Simulation summary

* BaSrCa2Sb2O (space group I4mm): MACE-MPA-0 (machine-learned potential) min. optical phonon freq. at Γ (imag. as negative) 59.74 cm-1